crystal	system	method	remark	spin-only total magnetic moment of the supercell, charge state 0 [Bohr magnetons]	d_min of the O atom (bond to O, q = 0) [Å]	Q(O) from IAO analysis, charge state 0 [e]
interstitial-type O defect near the boundary of non-crystalline Al2O3 on non-crystalline SiO2	d = 2.0 Å from interface 1 into a-Al2O3, first shell: 1 Al / 1 O (charge +1), 3 Al (charge -2)	HSE	one site in one model	0.00	1.438	-0.46